DFT results

r2SCAN+rVV10 with HSE06 band edges run on rhombohedral DyKS₂ [R3̄m], P on the S site (P_{S}) finished: emission width at 300 K (electron capture at charge 0) = 0.40 eV
HSE06 run on w-AlN, Mn interstitial (Mnᵢ) finished: emission width at 300 K (electron capture at charge +2) = 0.59 eV
r2SCAN with HSE06 band edges run on Sr2Hf3O8 [C2/m], La on Sr's site (remark: further charges may be stable) finished: emission width at 300 K (hole capture at charge 0) = 0.63 eV
r2SCAN with HSE06 band edges run on ZnIn2SnP4 [I-42m], Zn vacancy (remark: further charges may be stable) finished: emission width at 300 K (electron capture at charge +2) = 0.29 eV
r2SCAN with HSE06 band edges run on trigonal O₆SnSrTe [P312], Sn on the Sr site (Sn_{Sr}) (remark: further charges may be stable) finished: emission width at 300 K (electron capture at charge +2) = 0.58 eV
r2SCAN with HSE06 band edges run on trigonal Mg₄O₉Sb₂ [P3̄c1], vacant O site (Va_{O}), 6f site at (0.29, 0, 0.25) finished: emission width at 300 K (hole capture at charge +1) = 0.73 eV
r2SCAN with HSE06 band edges run on t-AlF₃, Ge on the Al site (Ge_{Al}), multiplicity 2, Wyckoff letter c, fractional position 0.25, 0.25, 0.09 finished: emission width at 300 K (hole capture at charge -1) = 0.98 eV
r2SCAN+rVV10 with HSE06 band edges run on tetragonal Ba₃BrInSe₄ [I4/mcm], vanadium on the In site finished: emission width at 300 K (electron capture at charge +1) = 0.43 eV